DFT results

DFT-r2SCAN run on amorphous InGaZnO4 with a low mass density of 5.53 g cm⁻³, O atom (bonded to 1 In and 2 Ga; 3.45 Å from the defect) at interstitial H (charge -1; as a hydroxyl; nearest metals Zn at 2.4 Å, Zn at 2.5 Å, Zn at 2.6 Å, In at 3.3 Å and Ga at 3.4 Å) (remark: such values missed their lab check; a learned potential made the glass; it may ionize in a larger cell; metals trap two of the electrons, and in HSE06 such forms are almost never as stable as charge +1; includes a lasting rearrangement of the glass; the sign means little, as η is near 1) finished: oxygen-17 quadrupolar coupling C_Q = 4.44 MHz, η_Q = 0.90